Simulation summary

Crystal  Symmetry  System  Method  Remark  Result
beta-K₂CO₃  C2/c  O vacancy defect, site 8f at 0.17 0.4 0.69  r2SCAN with HSE06 band edges  further charges may be stable  zero-phonon energy for electron capture at a centre of charge +1 3.51 eV; relaxation energy E_rel (electron capture, initial charge +1) 1.60 eV; mean energy of the phonons coupled to electron capture by a center of charge +1 102 meV; classical barrier for nonradiative electron capture in the +1 charge state 0.58 eV; PL peak position for radiative electron capture by the +1 charge state 1.92 eV; PL band width W(300 K) for electron capture by the +1 state 0.97 eV
Cd2SnGeP4  I-4  Sb on Sn's site  r2SCAN with HSE06 band edges  -  (0/1+) thermodynamic transition level above the valence band edge 1.26 eV; (0/1+) thermodynamic transition level below the conduction band edge 0.13 eV
Cu2HgO4  I41/a  interstitial O, in equilibrium with the phases into which the crystal would decompose  r2SCAN with HSE06 band edges  further charges may be stable  ΔHf (EF = E_VBM + Eg/2) 1.89 eV
Ba2Cu2ThS5  C2/m  (001) surface, ending in S over Th, from the bulk band edges  HSE06  -  ionisation energy 5.0 eV
orthorhombic Cu₂GeSe₃  -  Hf in dilute solid solution  r2SCAN  it replaces Ge  dissolution enthalpy under solute-saturated conditions 1.31 eV; volume change ΔV 7.0 Å³ per solute atom
Sr3Sc2O6  I4/mmm  Tm on Sr's site, site 2a at 0 0 0, in the growth that favours it most  r2SCAN with HSE06 band edges  -  ΔHf (EF = E_VBM + Eg/2) -1.14 eV
tetragonal BaTiO₃  -  P substitutional on O, site 1b at 0.5 0.5 0.04  r2SCAN with HSE06 band edges  further charges may be stable; By its imaginary polar vibration the perfect crystal would distort at 0 K, and these numbers are for the undistorted form  (1−/3+) thermodynamic transition level above the valence band edge 2.47 eV; (1−/3+) thermodynamic transition level below the conduction band edge 0.84 eV
rocksalt PbS  -  Pb vacancy defect, in the growth that favours it most  r2SCAN+rVV10 with HSE06 band edges  -  formation energy E_f of the defect with charge 0 for a Fermi level at the top of the valence band 0.76 eV; formation energy E_f of the defect with charge -1 for a Fermi level at the top of the valence band 0.77 eV; formation energy E_f of the defect with charge -2 for a Fermi level at the top of the valence band 0.77 eV